{"compound": "Ba2LaAg6", "system": "(10-10) film, about 7 Å thick ({11-20} on the underlying hexagonal axes), with Hg for the outermost Ag", "method": "HSE06", "remark": "doubtful", "electronic DOS in a window of about ±0.2 eV centered on the Fermi energy [states/eV per atom]": 0.655}
{"compound": "ordered Hf0.5Zr0.5STe", "system": "neutral antisite hafnium on the tellurium sublattice (HfTe) (next to 1 Hf and 2 Zr) in a sheet, 36 atoms per supercell", "method": "PBEsol", "remark": "doubtful", "work function [eV]": 4.6}